First-principles data

We ran DFT-r2SCAN on Y2RhIrGa4 [Amm2] and found that its 4d-projected electron count per Y site in the occupied bands is 2.0, its occupied Y 4d band centre relative to EF is -2.65 eV, its 4d-projected electron count per Rh site in the occupied bands is 8.4, its occupied Rh 4d band centre relative to EF is -2.49 eV, its 5d-projected electron count per Ir site in the occupied bands is 8.0 and its occupied Ir 5d band centre relative to EF is -2.68 eV.

We ran DFT-r2SCAN on cubic Al20ScV2 [#227] and found that its 3d-projected electron count per Sc site in the occupied bands is 2.0, its occupied Sc 3d band centre relative to EF is -2.48 eV, its 3d-projected electron count per V site in the occupied bands is 4.4, its occupied V 3d band centre relative to EF is -2.13 eV, its 3p-projected electron count per Al site in the occupied bands is 2.1 and its occupied Al 3p band centre relative to EF is -4.40 eV.

When La2Ni6Al [P-3m1] is calculated with DFT-r2SCAN, the 5d-projected electron count per La site in the occupied bands is 2.6, the occupied La 5d band centre relative to EF is -2.71 eV, the 4f-projected electron count per La site in the occupied bands is 0.3, the occupied La 4f band centre relative to EF is -1.72 eV, the 3d-projected electron count per Ni site in the occupied bands is 8.9 and the occupied Ni 3d band centre relative to EF is -1.75 eV.

When orthorhombic B3FeTi [#63] is calculated with DFT-r2SCAN, the 3d-projected electron count per Ti site in the occupied bands is 2.9, the occupied Ti 3d band centre relative to EF is -3.39 eV, the 3d-projected electron count per Fe site in the occupied bands is 6.7, the occupied Fe 3d band centre relative to EF is -3.08 eV, the 2p-projected electron count per B site in the occupied bands is 2.6 and the occupied B 2p band centre relative to EF is -5.33 eV.

When orthorhombic C2H3N [#36] is calculated with r2SCAN+rVV10, the 2p-projected electron count per C site in the occupied bands is 2.8, the band center ε_2p − E_VBM of occupied C states is -3.03 eV, the 1s-projected electron count per H site in the occupied bands is 0.6, the band center ε_1s − E_VBM of occupied H states is -3.42 eV, the 2p-projected electron count per N site in the occupied bands is 3.6 and the band center ε_2p − E_VBM of occupied N states is -0.97 eV.

When monoclinic AmO5SiTi [#9] is calculated with r2SCAN+U, the 6d-projected electron count per Am site in the occupied bands is 1.0, the band center ε_6d − E_VBM of occupied Am states is -5.59 eV, the 5f-projected electron count per Am site in the occupied bands is 6.4, the band center ε_5f − E_VBM of occupied Am states is -0.59 eV, the 3d-projected electron count per Ti site in the occupied bands is 2.0 and the band center ε_3d − E_VBM of occupied Ti states is -4.02 eV.

When Y6Al2Bi [Immm] is calculated with DFT-r2SCAN, the 4d-projected electron count per Y site in the occupied bands is 2.0, the occupied Y 4d band centre relative to EF is -1.30 eV, the 3p-projected electron count per Al site in the occupied bands is 2.5, the occupied Al 3p band centre relative to EF is -1.70 eV, the 6s-projected electron count per Bi site in the occupied bands is 1.6 and the occupied Bi 6s band centre relative to EF is -11.38 eV.

When triclinic Cl5HgMo [#2] is calculated with r2SCAN+U+rVV10, the 5d-projected electron count per Hg site in the occupied bands is 9.9, the band center ε_5d − E_VBM of occupied Hg states is -5.31 eV, the 4d-projected electron count per Mo site in the occupied bands is 4.5, the band center ε_4d − E_VBM of occupied Mo states is -2.73 eV, the 3p-projected electron count per Cl site in the occupied bands is 5.4 and the band center ε_3p − E_VBM of occupied Cl states is -2.10 eV.

When TbPtGe2 [Immm] is calculated with DFT-r2SCAN, the 5d-projected electron count per Tb site in the occupied bands is 2.2, the occupied Tb 5d band centre relative to EF is -3.08 eV, the 5d-projected electron count per Pt site in the occupied bands is 8.9, the occupied Pt 5d band centre relative to EF is -4.42 eV, the 4s-projected electron count per Ge site in the occupied bands is 1.4 and the occupied Ge 4s band centre relative to EF is -9.25 eV.

We ran DFT-r2SCAN on trigonal Rh4Ti2Zn3 [#164] and found that its 3d-projected electron count per Ti site in the occupied bands is 2.8, its occupied Ti 3d band centre relative to EF is -2.61 eV, its 4d-projected electron count per Rh site in the occupied bands is 8.5, its occupied Rh 4d band centre relative to EF is -2.85 eV, its 3d-projected electron count per Zn site in the occupied bands is 10 and its occupied Zn 3d band centre relative to EF is -7.28 eV.

When tetragonal Ga2IrNi [#123] is calculated with DFT-r2SCAN, the 4p-projected electron count per Ga site in the occupied bands is 2.3 and the occupied Ga 4p band centre relative to EF is -5.17 eV.

We ran DFT-r2SCAN on KNa4Ag3F12 [Im-3] and found that its 3p-projected electron count per K site in the occupied bands is 6.0, its occupied K 3p band centre relative to EF is -11.59 eV, its 4d-projected electron count per Ag site in the occupied bands is 9.0, its occupied Ag 4d band centre relative to EF is -3.40 eV, its 2p-projected electron count per F site in the occupied bands is 5.6 and its occupied F 2p band centre relative to EF is -3.24 eV.

We ran DFT-r2SCAN on ErCuP2 [Pnma] and found that its 5d-projected electron count per Er site in the occupied bands is 2.2, its 3d-projected electron count per Cu site in the occupied bands is 9.7, its occupied Cu 3d band centre relative to EF is -3.45 eV, its 3p-projected electron count per P site in the occupied bands is 3.8 and its occupied P 3p band centre relative to EF is -3.86 eV.

We ran DFT-r2SCAN on tetragonal BiLa2Rh4Sb3 [#115] and found that its 6s-projected electron count per Bi site in the occupied bands is 1.7, its occupied Bi 6s band centre relative to EF is -11.64 eV, its 6p-projected electron count per Bi site in the occupied bands is 3.1, its occupied Bi 6p band centre relative to EF is -3.84 eV, its 5s-projected electron count per Sb site in the occupied bands is 1.5 and its occupied Sb 5s band centre relative to EF is -10.16 eV.

We ran DFT-r2SCAN on Sr2Pd4CuAs3 [P-4m2] and found that its 4d-projected electron count per Pd site in the occupied bands is 9.4, its occupied Pd 4d band centre relative to EF is -3.32 eV, its 3d-projected electron count per Cu site in the occupied bands is 9.8, its occupied Cu 3d band centre relative to EF is -2.40 eV, its 4s-projected electron count per As site in the occupied bands is 1.7 and its occupied As 4s band centre relative to EF is -11.50 eV.

We ran DFT-r2SCAN on monoclinic C4CsKN6 [#15] and found that its 5p-projected electron count per Cs site in the occupied bands is 6.0, its band center ε_5p − E_VBM of occupied Cs states is -6.53 eV, its 3p-projected electron count per K site in the occupied bands is 6.0, its band center ε_3p − E_VBM of occupied K states is -11.70 eV, its 2p-projected electron count per C site in the occupied bands is 2.2 and its band center ε_2p − E_VBM of occupied C states is -4.42 eV.

When monoclinic Na(CH4ON2)Cl·H2O [#5] is calculated with r2SCAN+rVV10, the 2p-projected electron count per C site in the occupied bands is 1.6, the band center ε_2p − E_VBM of occupied C states is -5.69 eV, the 2p-projected electron count per O site in the occupied bands is 4.9, the band center ε_2p − E_VBM of occupied O states is -2.94 eV, the 2p-projected electron count per N site in the occupied bands is 4.2 and the band center ε_2p − E_VBM of occupied N states is -4.64 eV.

We ran DFT-r2SCAN on hexagonal InN3Y4 [#194] and found that its 4d-projected electron count per Y site in the occupied bands is 1.6, its occupied Y 4d band centre relative to EF is -3.00 eV, its 5s-projected electron count per In site in the occupied bands is 1.2, its occupied In 5s band centre relative to EF is -4.93 eV, its 5p-projected electron count per In site in the occupied bands is 2.2 and its occupied In 5p band centre relative to EF is -1.66 eV.

We ran DFT-r2SCAN on monoclinic Hg2O5Pu [#15] and found that its 5d-projected electron count per Hg site in the occupied bands is 9.8, its band center ε_5d − E_VBM of occupied Hg states is -5.66 eV, its 6d-projected electron count per Pu site in the occupied bands is 1.6, its band center ε_6d − E_VBM of occupied Pu states is -4.03 eV, its 5f-projected electron count per Pu site in the occupied bands is 4.9 and its band center ε_5f − E_VBM of occupied Pu states is -1.76 eV.

When La3Ni2Si4 [C2/m] is calculated with DFT-r2SCAN, the 5d-projected electron count per La site in the occupied bands is 2.3, the occupied La 5d band centre relative to EF is -2.37 eV, the 4f-projected electron count per La site in the occupied bands is 0.2, the occupied La 4f band centre relative to EF is -1.69 eV, the 3d-projected electron count per Ni site in the occupied bands is 8.9 and the occupied Ni 3d band centre relative to EF is -2.14 eV.

We ran r2SCAN+rVV10 on Ge3Te2Se [P-3m1] and found that its 4s-projected electron count per Ge site in the occupied bands is 1.9, its band center ε_4s − E_VBM of occupied Ge states is -7.74 eV, its 4p-projected electron count per Ge site in the occupied bands is 2.1, its 5s-projected electron count per Te site in the occupied bands is 1.7, its band center ε_5s − E_VBM of occupied Te states is -11.79 eV and its 5p-projected electron count per Te site in the occupied bands is 4.1.

When orthorhombic Ga4ScZn [#71] is calculated with DFT-r2SCAN, the 3d-projected electron count per Sc site in the occupied bands is 2.1, the occupied Sc 3d band centre relative to EF is -2.02 eV, the 3d-projected electron count per Zn site in the occupied bands is 10, the occupied Zn 3d band centre relative to EF is -7.77 eV, the 4s-projected electron count per Ga site in the occupied bands is 1.1 and the occupied Ga 4s band centre relative to EF is -6.57 eV.

We ran r2SCAN+U+rVV10 on monoclinic Cl6MnNi2 [#12] and found that its 3d-projected electron count per Ni site in the occupied bands is 8.3, its band center ε_3d − E_VBM of occupied Ni states is -3.60 eV, its 3d-projected electron count per Mn site in the occupied bands is 5.2, its band center ε_3d − E_VBM of occupied Mn states is -2.75 eV, its 3p-projected electron count per Cl site in the occupied bands is 5.6 and its band center ε_3p − E_VBM of occupied Cl states is -2.73 eV.

We ran DFT-r2SCAN on triclinic N3PTi [#2] and found that its 3d-projected electron count per Ti site in the occupied bands is 2.2, its band center ε_3d − E_VBM of occupied Ti states is -3.65 eV, its 3p-projected electron count per P site in the occupied bands is 1.3, its band center ε_3p − E_VBM of occupied P states is -6.50 eV, its 2p-projected electron count per N site in the occupied bands is 4.3 and its band center ε_2p − E_VBM of occupied N states is -3.70 eV.

We ran DFT-r2SCAN on ThCr2Si2-type BaRh2As2 [I4/mmm] and found that its 5p-projected electron count per Ba site in the occupied bands is 6.0, its occupied Ba 5p band centre relative to EF is -14.26 eV, its 4d-projected electron count per Rh site in the occupied bands is 8.3, its occupied Rh 4d band centre relative to EF is -3.35 eV, its 4s-projected electron count per As site in the occupied bands is 1.7 and its occupied As 4s band centre relative to EF is -11.94 eV.

When Rb4GeSiS6 [Cm] is calculated with r2SCAN+rVV10, the 4p-projected electron count per Rb site in the occupied bands is 6.0, the band center ε_4p − E_VBM of occupied Rb states is -9.91 eV, the 4s-projected electron count per Ge site in the occupied bands is 1.2, the band center ε_4s − E_VBM of occupied Ge states is -9.65 eV, the 4p-projected electron count per Ge site in the occupied bands is 2.2 and the 3p-projected electron count per Si site in the occupied bands is 2.2.

When monoclinic Ag3Ga2In2 [#12] is calculated with DFT-r2SCAN, the 4s-projected electron count per Ga site in the occupied bands is 1.3, the occupied Ga 4s band centre relative to EF is -6.24 eV, the 4p-projected electron count per Ga site in the occupied bands is 2.2 and the occupied Ga 4p band centre relative to EF is -3.53 eV.

When monoclinic Ag7Se2Te2 [#8] is calculated with DFT-r2SCAN, the 4p-projected electron count per Se site in the occupied bands is 4.8 and the occupied Se 4p band centre relative to EF is -2.96 eV.

When Ta3NiB3 [Cmcm] is calculated with DFT-r2SCAN, the 5d-projected electron count per Ta site in the occupied bands is 4.0, the occupied Ta 5d band centre relative to EF is -3.11 eV, the 3d-projected electron count per Ni site in the occupied bands is 8.7, the occupied Ni 3d band centre relative to EF is -2.80 eV, the 2p-projected electron count per B site in the occupied bands is 2.6 and the occupied B 2p band centre relative to EF is -4.31 eV.

When tetragonal In2SrZn2 [#139] is calculated with DFT-r2SCAN, the 3d-projected electron count per Zn site in the occupied bands is 10, the occupied Zn 3d band centre relative to EF is -7.45 eV, the 5s-projected electron count per In site in the occupied bands is 1.4, the occupied In 5s band centre relative to EF is -5.45 eV, the 5p-projected electron count per In site in the occupied bands is 2.8 and the occupied In 5p band centre relative to EF is -2.69 eV.

We ran r2SCAN+rVV10 on monoclinic Ba4Bi6Se13 [#11] and found that its 5p-projected electron count per Ba site in the occupied bands is 6.0, its band center ε_5p − E_VBM of occupied Ba states is -12.57 eV, its 6s-projected electron count per Bi site in the occupied bands is 2.0, its band center ε_6s − E_VBM of occupied Bi states is -10.34 eV, its 6p-projected electron count per Bi site in the occupied bands is 2.3 and its 4p-projected electron count per Se site in the occupied bands is 4.8.

When cubic Br8Cs6Mg [#225] is calculated with r2SCAN+rVV10, the 5p-projected electron count per Cs site in the occupied bands is 6.0, the band center ε_5p − E_VBM of occupied Cs states is -6.59 eV, the 4p-projected electron count per Br site in the occupied bands is 5.8 and the band center ε_4p − E_VBM of occupied Br states is -0.67 eV.